| Compound | Symmetry | System | Theory | Result |
|---|---|---|---|---|
| monoclinic hafnium tungsten nitride (HfW₃N₄) | C2/m | - | vdW-DF-cx | heat of formation -0.92 eV/atom |
| orthorhombic indium aluminum arsenide (InAl₂As₃) | Imm2 | under uniaxial strain of -1% in the [001] direction | PBEsol | cell volume per atom 24.4 A^3/atom |
| hexagonal Au₂PbGa₂ intermetallic | P6₃/mmc | - | r2SCAN | crystallographic density Dx 11.38 g cm⁻³; mean nearest-neighbour distance 2.660 Å; cell length a 4.380 Å; unit-cell edge length c 13.01 Å; mean distance d_avg of the 8 nearest atoms from the Au site 2.823 Å |
| BiN2F5 | Immm | -1.5% biaxial strain in the (100) plane | HSE06+D3 | cell volume per atom 17.9 A^3/atom |
| monoclinic C₁₂H₁₂S₄ | C2/m | pressurized to 4.5 GPa | HSE06+D3 | theoretical minimum direct band gap 3.025 eV |
| tetragonal BaCa₂InO₄F | I4/mcm | - | SevenNet-0 (machine-learned potential) | heat of formation -2.63 eV/atom |
| trigonal Sn₂S₃Te | P3m1 | under uniaxial strain of +3% in the [1-100] direction | rMS-RPBEl | electronic DOS in a window of about ±0.2 eV centered on the Fermi energy 0.238 states/eV per atom |
| trigonal zirconium chromium selenide (ZrCr₂Se₈) | P-3m1 | - | rVV10 | lowest Γ-point phonon frequency excluding acoustic modes (imaginary reported as negative) -45.62 cm-1 |
| K2Al3 | I4/mmm | - | PBEsol | cell volume per atom 29.6 A^3/atom |
| ZrNiCuSi2 | I-4m2 | - | SevenNet-0 (machine-learned potential) | single-crystal elastic constant C44 47.90 GPa; Poisson's ratio νH in the Hill approximation 0.372; longitudinal acoustic velocity (polycrystalline average) 5.646 km/s; transverse acoustic velocity vT in polycrystalline form 2.547 km/s; ΘD (elastic) 352.9 K |
| Pb3MoO6 | C2/m | -1% biaxial strain in the (001) plane | WC | directionally averaged hole effective mass (harmonic mean) 0.603 m_0 |
| rhombohedral Rh₂NiAl₄ intermetallic | R-3m | - | r2SCAN | cell volume per atom 14.1 A^3/atom |